DFT results

Task: estimate the mBJ result for orthorhombic Al<sub>2</sub>LaO<sub>6</sub>Y (space group Imm2).
Answer: hole mass (harmonic mean over directions) 1.797 m_e

Q: What does PBEsol give for cubic O<sub>3</sub>Po<sub>2</sub>S (space group Pn-3m)?
A: The hole mass (harmonic mean over directions) is 0.916 m_e and the highest zone-centre vibration of the computed cell is 409.9 cm⁻¹.

Q: What does mBEEF give for Cd2Zn2S3Se (space group R3m)?
A: The hole mass (harmonic mean over directions) is 0.411 m_e.

Task: estimate the PBEsol result for monoclinic CaNb<sub>2</sub>O<sub>6</sub> (space group C2/m) (remark: doubtful).
Answer: hole mass (harmonic mean over directions) 1.376 m_e

Task: estimate the r2SCAN result for tetragonal Ag<sub>2</sub>AlS<sub>4</sub>Tl (space group I-4) (remark: doubtful).
Answer: hole mass (harmonic mean over directions) 0.692 m_e

Q: What does optB88-vdW give for a sheet of Hf2TiSnS8 (space group C2/m) (2 layers)?
A: The hole mass (harmonic mean over directions) is 0.346 m_e.

Q: What does PBEsol give for KNa3Ag2SbBi (space group Pm)?
A: The hole mass (harmonic mean over directions) is 0.581 m_e, the shear modulus (Hill average) is 11.94 GPa, the Young's modulus (Hill average) is 30.62 GPa, the highest zone-centre vibration of the computed cell is 193.7 cm⁻¹, the energy of mixing from Na4Ag2SbBi and K4Ag2SbBi in the Amm2 structure is 17.20 meV/atom and the Poisson's ratio (Hill average) is 0.283.

Task: estimate the TASK result for an isolated sheet of orthorhombic AlGaS<sub>3</sub> (space group Cmc2<sub>1</sub>) (number of layers: 2).
Answer: hole mass (harmonic mean over directions) 1.724 m_e